Calculated properties

When an O atom (neighbours Ga at 1.89 Å (which has 5 O), Ga at 1.96 Å (5 O), In at 2.33 Å (5 O), In at 2.64 Å (6 O); 2.73 Å from the defect) at interstitial H (charge -1; as H on metal; nearest metals In at 1.9 Å, In at 2.2 Å, In at 2.7 Å, In at 2.8 Å and Ga at 2.9 Å) in amorphous In-Ga-Zn oxide (In:Ga:Zn = 3:2:1) is calculated with LAK on r2SCAN geometries (remark: such values missed their lab check; a learned potential made the glass; usually not the lowest form at this charge), the quadrupole coupling C_Q of ¹⁷O is 3.34 MHz and the field-gradient asymmetry η is 0.51.